Computed values

formula  symmetry  theory  softest optical mode frequency at q = 0 (negative if unstable) [1/cm]
W3MoS6Se2  Cm  MACE-MPA-0+D3(BJ) (machine-learned potential)  79.68